Hf_Ni in a-Ni$_{50}$Zr$_{50}$, mean value over the sites sampled
functional: PBEsol on r²SCAN geometries
remark: not checked against measurements; a learned potential made the glass; only 2 sites gave a value
formation energy of the substitutional atom, bulk Hf and Ni references: 1.73 eV

La_Ru in a-Ru$_{50}$Zr$_{50}$, mean value over the sites sampled
functional: RPBE on r²SCAN geometries
remark: not checked against measurements; a learned potential made the glass
formation energy of the substitutional atom, bulk La and Ru references: 1.85 eV

Sn substituting for one Zr atom at a depth of 1.1 Å in Si-terminated ZrSi$_{2}$(021), axes labelled so that c < a < b, relaxed Sn sits off its lattice site
functional: rev-vdW-DF2
remark: this method missed its lab check on pure metals
formation energy of substitutional Sn on the Zr site (relative to bulk solid α-Sn and Zr): 2.82 eV

one Ni atom filling a single Si vacancy 1.9 Å beneath the Co/Si-terminated (110) facet of CoSi$_{2}$, structural relaxation displaces nickel from the site
functional: r²SCAN+rVV10 on rescaled rev-vdW-DF2 geometries
remark: the same calculation in rev-vdW-DF2 missed its lab check on pure metals
Ni-for-Si replacement energy (reference states: ferromagnetic solid for Ni, elemental solid for Si): 0.91 eV
solute segregation energy (zero at the corresponding site 3.8 Å deep, negative where this site is more stable): -0.30 eV

Sc in place of one N atom 4.3 Å below the TiN(100) surface, Sc relaxes off the site
functional: r²SCAN+rVV10 on rescaled rev-vdW-DF2 geometries
remark: the same calculation in rev-vdW-DF2 missed its lab check on pure metals
substitution energy of Sc for N, Sc from solid Sc, N returned to gaseous NH$_{3}$ minus 3/2 H$_{2}$: 10.60 eV

Rh in place of one Ir atom 4.6 Å below the stepped Ir(211) surface
functional: rev-vdW-DF2
remark: this method missed its lab check on pure metals
substitutional energy of Rh at the Ir site (μ_Rh and μ_Ir from the pure solids): -0.07 eV

Ir_Mo in MoSi$_{2}$(10$\bar{1}$1) (hexagonal, Si termination, site depth 2.4 Å)
functional: RPBE on rescaled rev-vdW-DF2 geometries
remark: the same calculation in rev-vdW-DF2 missed its lab check on pure metals
substitutional energy of Ir at the Mo site (μ_Ir and μ_Mo from the pure solids): -0.06 eV
solute segregation energy (zero at the corresponding site 4.6 Å deep, negative where this site is more stable): -0.64 eV

Ga_Ti in a-TiB$_{2}$, mean value over the sites sampled
functional: PBEsol on r²SCAN geometries
remark: not checked against measurements; a learned potential made the glass
formation energy of the substitutional atom, bulk Ga and Ti references: 2.81 eV

TiSi(210) slab with one Hf atom substituted at the Si site 0.7 Å below its Si/Ti-terminated surface, axis convention b < c < a
functional: rev-vdW-DF2
remark: this method missed its lab check on pure metals
substitutional energy of Hf at the Si site (μ_Hf and μ_Si from the pure solids): 2.75 eV
solute segregation energy (zero at the corresponding site 5.0 Å deep, negative where this site is more stable): -0.64 eV

Al-terminated γ-TiAl(110) with one Al atom replaced by Rh at a depth of 5.5 Å, Miller indices refer to the four-atom cell
functional: BEEF-vdW on rescaled rev-vdW-DF2 geometries
remark: the same calculation in rev-vdW-DF2 missed its lab check on pure metals
substitutional energy of Rh at the Al site (μ_Rh and μ_Al from the pure solids): -0.55 eV

Hf on Ru's site in amorphous Ru46W28N26, mean over sites
functional: DFT-r2SCAN
remark: not checked against measurements; a learned potential made the glass; the glass settled further at some sites; only 2 sites gave a value
formation energy of the substitutional atom, bulk Hf and Ru references: -1.77 eV

single Ru_Si defect in the first atomic layer of Ni/Si-terminated NiSi(010), off-site relaxation of Ru, indices for a cell with b < a < c
functional: rev-vdW-DF2
remark: this method missed its lab check on pure metals; a host atom moved far off its site
substitutional energy of Ru at the Si site (μ_Ru and μ_Si from the pure solids): 1.95 eV
solute segregation energy (zero at the corresponding site 5.0 Å deep, negative where this site is more stable): -0.81 eV

P_Zr in a-Ni$_{50}$Zr$_{50}$, mean value over the sites sampled
functional: PBEsol on r²SCAN geometries
remark: not checked against measurements; a learned potential made the glass; only 2 sites gave a value
formation energy of the substitutional atom, bulk P and Zr references: -1.28 eV

(0001) face of titanium with one copper atom incorporated substitutionally in its first atomic layer
functional: BEEF-vdW on rescaled rev-vdW-DF2 geometries
remark: the same calculation in rev-vdW-DF2 missed its lab check on pure metals; magnetic, but relaxed without spin
substitutional energy of Cu at the Ti site (μ_Cu and μ_Ti from the pure solids): -0.48 eV
solute segregation energy (zero at the corresponding site 4.5 Å deep, negative where this site is more stable): -0.56 eV

Pd_Sc in ScSi(010) (Sc termination, depth 4.8 Å), lattice parameters c < a < b
functional: RPBE on rescaled rev-vdW-DF2 geometries
remark: the same calculation in rev-vdW-DF2 missed its lab check on pure metals
substitutional energy of Pd at the Sc site (μ_Pd and μ_Sc from the pure solids): 1.36 eV

Ir substituting for one Al atom in the top layer of Al/Rh-terminated RhAl(110)
functional: r²SCAN+rVV10 on rescaled rev-vdW-DF2 geometries
remark: the same calculation in rev-vdW-DF2 missed its lab check on pure metals
substitutional energy of Ir at the Al site (μ_Ir and μ_Al from the pure solids): 3.17 eV
solute segregation energy (zero at the corresponding site 4.3 Å deep, negative where this site is more stable): -0.80 eV

Pd substituting for one Ni atom at a depth of 4.3 Å in Al-terminated NiAl(100)
functional: RPBE on rescaled rev-vdW-DF2 geometries
remark: the same calculation in rev-vdW-DF2 missed its lab check on pure metals; the clean slab may be magnetic
Pd-for-Ni substitutional energy E$_{subst}$ (reference states: pure solid Pd, pure ferromagnetic solid Ni): -0.22 eV

Nb occupying a single Si vacancy 2.6 Å below the MnP-type RhSi(011) surface with Si termination, lattice constants ordered b < a < c
functional: rev-vdW-DF2
remark: this method missed its lab check on pure metals
substitutional energy of Nb at the Si site (μ_Nb and μ_Si from the pure solids): 1.42 eV

substitutional Sc impurity at a lattice site 4.6 Å beneath the (100) surface of W
functional: r²SCAN+rVV10 on rescaled rev-vdW-DF2 geometries
remark: the same calculation in rev-vdW-DF2 missed its lab check on pure metals
substitutional energy of Sc at the W site (μ_Sc and μ_W from the pure solids): 0.82 eV

Ge_Ir in a-Ir$_{45}$Ta$_{55}$, mean value over the sites sampled
functional: RPBE on r²SCAN geometries
remark: not checked against measurements; a learned potential made the glass; only 2 sites gave a value
formation energy of the substitutional atom, bulk Ge and Ir references: 0.81 eV

Pd in place of one Co atom 0.2 Å below the Al/Co-terminated CoAl(110) surface
functional: rev-vdW-DF2
remark: this method missed its lab check on pure metals
Pd-for-Co substitutional energy E$_{subst}$ (reference states: pure solid Pd, pure ferromagnetic solid Co): -1.17 eV
solute segregation energy (zero at the corresponding site 4.1 Å deep, negative where this site is more stable): -1.01 eV

Nb in place of one Si atom 5.1 Å below the Si-terminated C49-TiSi2(021) surface, axes a < c < b
functional: RPBE on rescaled rev-vdW-DF2 geometries
remark: the same calculation in rev-vdW-DF2 missed its lab check on pure metals; the real surface would probably be partly covered by its own adatoms
substitutional energy of Nb at the Si site (μ_Nb and μ_Si from the pure solids): 2.03 eV

single Ga impurity on a subsurface Ni site 1.7 Å deep in ferromagnetic Ni(100)
functional: rev-vdW-DF2
remark: this method missed its lab check on pure metals
substitution energy of Ga for Ni (Ga referenced to gas-phase GaH$_{3}$ minus 3/2 H$_{2}$, Ni to ferromagnetic bulk Ni): -2.46 eV
solute segregation energy (zero at the corresponding site 5.2 Å deep, negative where this site is more stable): 0.07 eV

substitutional Ir impurity at a lattice site 2.5 Å beneath the (110) surface of Cu
functional: RPBE on rescaled rev-vdW-DF2 geometries
remark: the same calculation in rev-vdW-DF2 missed its lab check on pure metals
substitutional energy of Ir at the Cu site (μ_Ir and μ_Cu from the pure solids): 0.41 eV
solute segregation energy (zero at the corresponding site 3.7 Å deep, negative where this site is more stable): 0.22 eV